Simulation summary

1. RhAl(110) slab with one P atom substituted at the Al site 2.2 Å below its Al/Rh-terminated surface: r²SCAN+rVV10 on rescaled rev-vdW-DF2 geometries (remark: the same calculation in rev-vdW-DF2 missed its lab check on pure metals) substitution energy (P taken from gaseous PH3 minus 3/2 H2, Al returned to solid Al) 1.50 eV, segregation energy (from the like site 4.3 Å deep, negative if this site is favored) -0.65 eV
2. PH₃⁺ + InCl₃ + 2e⁻ fragmentation channel of gas-phase InCl₃(PH₃) under electron impact: B2GP-PLYP-D3(BJ)//ωB97X-D3(BJ) (remark: not checked against measurements) thermochemical threshold energy at 0 K 10.48 eV
3. HBr on W(110) precovered with 0.5 ML O in threefold hollow sites, (2×1) cell, associative (non-dissociative) adsorption at 0.88 nm⁻²: vdW-DF2 (remark: not checked against measurements; at best metastable, as a reacted form is lower in r2SCAN+rVV10) adsorption energy (negative if bound) -0.27 eV
4. am-Ga₂O₃, O atom (bonded to 3 Ga; 2.04 Å from the defect) at interstitial H (charge -1; as a hydroxyl; nearest metals Ga at 2.5 Å, Ga at 2.5 Å, Ga at 2.6 Å, Ga at 2.7 Å and Ga at 2.7 Å): DFT-r2SCAN (remark: not checked against measurements; a learned potential made the glass; metals trap two of the electrons, and in HSE06 such forms are almost never as stable as charge +1; includes a lasting rearrangement of the glass; without the cell's charged background, about 0.2 eV higher per unit of positive charge; with the core hole its sign may differ) initial-state O 1s binding-energy shift (relative to its element's mean in the defect-free film) 0.24 eV, initial-state O 1s binding-energy shift (relative to the same atom without the defect) 0.23 eV
5. monoclinic HfO₂, N–H complex (N_{O}–Hᵢ), q = +2, 3-fold coordinated O site, host O–Hf bond lengths 2.04–2.14 Å: DFT-r2SCAN Bader charge of O (one atom 1.7 Å from the defect's centre) -0.91 e, Bader charge of O (one atom 2.3 Å from the defect's centre) -1.30 e, Bader charge of Hf (mean over 2 atoms 2.4 Å from the defect's centre) 2.60 e, Bader charge of O (one atom 2.6 Å from the defect's centre) -1.36 e, Bader charge of O (mean over 2 atoms 2.7 Å from the defect's centre) -1.35 e, Bader charge of Hf (one atom 2.7 Å from the defect's centre) 2.65 e
6. adsorbed Co₂(CO)₈ on hydroxylated alpha-Al₂O₃(0001), 15.3 bridging OH/nm², associative (non-dissociative) adsorption at 0.73 nm⁻²: rev-vdW-DF2//r²SCAN+rVV10 (remark: not checked against measurements) adsorption energy (negative if bound) -0.49 eV
7. gaseous IrO, name: iridium monoxide: ωB97M-V without VV10//ωB97X-D3(BJ) (remark: a ground state's spin is unsure) dipole moment 3.24 D
8. second transition state in the aqueous oxidation of the Ge-Ge bond of Ge(OH)3-GeH3 (a cluster model of germanium) by HO2⁻, 3 further explicit waters, etchant at 1 mol/L, multistep oxidation; at this point: Ge-O forms, Ge-Ge breaks, O-O breaks and 2 H transfers: ωB97M-V/SMD//B3LYP-D4 (remark: probably too high, as this functional overestimates saddles with a long O-O bond) Ge-Ge Wiberg bond order (bond to the leaving group) 0.58, intrinsic atomic orbital charge on the central Ge 1.45 e, intrinsic atomic orbital charge on the leaving Ge 0.27 e
9. anatase (TiO₂), Fe incorporated on the Ti sublattice, charge +2, spin 2, about Cs symmetry, nucleus: O with 3 Ti at 1.91 to 2.00 Å, 4.28 Å from the atom with the most spin, mean of 2 alike: DD-PBE0 on HSE06 geometries (remark: a lower, rearranged state exists) isotropic ¹⁷O hyperfine coupling a -1.56 MHz, axial ¹⁷O hyperfine coupling b (A∥ = a + 2b) -1.49 MHz, quadrupole coupling eQVzz/h of ¹⁷O -1.06 MHz, net spin on the atom (in its Voronoi cell) 0.032 electrons
10. non-crystalline In–Ga–Zn oxide with [In]:[Ga]:[Zn] = 5:1:3, O atom (neighbours Ga at 1.83 Å (which has 4 O), Zn at 1.95 Å (4 O), Zn at 2.03 Å (5 O), In at 2.19 Å (5 O); 3.55 Å from the defect) at interstitial H (charge -1; as H on metal; nearest metals Zn at 1.7 Å, In at 1.9 Å, In at 2.9 Å, Zn at 3.1 Å and In at 3.5 Å): r²SCAN ΔSCF (remark: not checked against measurements; a learned potential made the glass; usually not the lowest form at this charge; includes a lasting rearrangement of the glass; without the cell's charged background, about 0.2 eV higher per unit of positive charge) core-level O 1s binding-energy shift (relative to its element's mean in the defect-free film) 0.43 eV
11. a-SiO₂ with a surface OH coverage of 4.1 per nm², H2 adsorbed on a full inhibitor layer of 1,2,4-triazole (bound by triazole + OH* → C2H2N3* + H2O; 3.4 per nm²), A = 1.45 nm² per cell: transition-state theory on ωB97M-V//r²SCAN+rVV10 (remark: r2SCAN+rVV10 missed its lab check on layers' densities and losses; one patch of a glass that a learned potential made; the slab has a lower form) log10 of the rate constant of molecular desorption in s⁻¹ (450 °C) 13.2
12. nitrogen-doped polar orthorhombic HfO₂ (space group Pca2_1), N on 9.38% of anion sites, compensating V_O on 4.69% of O sites, zero external stress, Hf₃₂O₅₅N₆ periodic cell, one domain, index 1 for the long axis and 3 for the polar axis, pointing along P relative to fluorite: DFT-r2SCAN (remark: not checked against measurements) piezoelectric constant d33 0.7 pm/V, piezoelectric constant d31 -2.5 pm/V, piezoelectric constant d32 -1.6 pm/V, piezoelectric constant d15 -0.6 pm/V, piezoelectric constant d24 8.8 pm/V, piezoelectric constant d33,f of a clamped film (along c) -0.47 pm/V